Calculated properties

Task: estimate the LAK result for Ge6Se5Te in #12 (remark: doubtful: it includes the strain energy of another functional's geometry).
Answer: ΔHf 0.0 eV atom⁻¹

Q: What does DFT-PBEsol give for Zr3Se in #63?
A: The density of states N(E) averaged over approximately EF ± 0.2 eV is 0.627 states/eV per atom, the Hill shear modulus is 53.81 GPa, the Young's modulus (Voigt–Reuss–Hill average) is 140.8 GPa, the Poisson's ratio νH in the Hill approximation is 0.308, the longitudinal wave velocity of the polycrystalline aggregate is 5.154 km s⁻¹ and the vt (polycrystal) is 2.716 km s⁻¹.